Simulation summary

With G0W0@r²SCAN, we obtain for Mg₃V₂O₈ (magnesium orthovanadate) [Cmce, #64] a lowest direct Eg^QP (G0W0 from r2SCAN) of 5.87 eV and an Eg,dir − Eg (G0W0 on r2SCAN) of 0.00 eV. In experiments on it, the optical gap is 3.85 eV (fundamental absorption boundary, optical absorption). Calculations on CaFe₄P₂ [P4₂/mnm, #136] with DFT (r2SCAN) yield a volume of 14.1 A^3/atom. With DFT (r2SCAN), we obtain for stannite AZTS a calculated bandgap of 0.67 eV. With DFT (r2SCAN), we obtain for the (100) face of Pd₉Pt₂Ge₂Te₄ [Fmm2, #42] (remark: perhaps lowered by a distortion) a surface energy of 0.62 J/m^2. With optB86b-vdW, we obtain for Ta₂WAu₂ [I4/mmm, #139] a formation energy per atom of -0.15 eV per atom. With DFT (r2SCAN), we obtain for Mn₂RhTe₂ [P-4m2, #115] a formation energy per atom of -0.44 eV per atom. Calculations on Ba2LaAc2AsS4 [I4/mmm] with DFT (r2SCAN) yield a volume of 30.3 A^3/atom. Calculations on BeMoO4 [I-4] with r²SCAN+rVV10 yield a bulk modulus K of 8 GPa.